thermal ALD of Mo on Mo(110) from Mo((CH3)3CN)2Cl2, then B2H6 (doses: 10 Pa for 2 s then 100 Pa for 10 s, with 5 s purges) was studied in a mean-field microkinetic model on rev-vdW-DF2 (worse than guessing on published processes) (remark: this model missed its lab check; the model has no sink for the precursor's carbon, so any that stays limits growth; saturation is unsure, as dense layers rebuild the surface; no growth of Mo, with solid BN favoured; that may be false, as this functional puts deposition too far uphill), where its net Mo gain per ALD cycle at a substrate temperature of 100 °C equals 0.00 atoms/nm².